Calculated properties

crystal & space group & case & functional & remark & result \\
\hline
Ba$_{3}$Ge$_{2}$N$_{2}$ & P2$_{1}$/m, monoclinic & - & r²SCAN & - & density 5.33 g/cm³; energy above competing phases -28 meV/atom; cohesive energy 4.11 eV/atom; states at Fermi level 0.20 per eV per atom \\
SnZrS$_{3}$ & Pnma, orthorhombic & - & r²SCAN & - & net magnetic moment 0.00 μB/atom \\
NiMo$_{11}$Si$_{24}$ & P1, triclinic & - & r²SCAN & - & formation energy -0.37 eV/atom \\
Na2GeS3 & P21/c & - & r²SCAN+rVV10 & - & volume 22.8 Å³/atom \\
Sn$_{4}$In$_{8}$Cd$_{3}$FeAs$_{16}$ & I-4m2, tetragonal & - & r²SCAN+rVV10 & - & net magnetic moment 0.00 μB/atom \\
InLu$_{2}$ & P6$_{3}$/mmc, hexagonal & - & r²SCAN+rVV10 & - & volume 25.5 Å³/atom \\
Cd4SeS3 & Pmn21 & Ag on Cd's site & the study of a defect (r²SCAN+rVV10, against HSE06's band edges, with one trapped carrier's self-interaction removed) & - & defect's formation energy in mid-gap, under the growth that favours it 0.75 eV \\
Cu$_{2}$YKO$_{4}$ & P4/mmm, tetragonal & (001) face & r²SCAN & may be polar & surface energy 0.97 J/m2 \\